First-principles data

crystal	space group	case	theory	remark	Au-C bond length (4 nearest C atoms) [Å]	radial force constant k_r between Au and each of its 4 nearest C neighbours [eV/Å²]
C	Fd-3m	Au_C defect, neutral defect with 3 unpaired electrons	HSE06	from a small supercell, whose images affect the defect strongly	1.89	26.0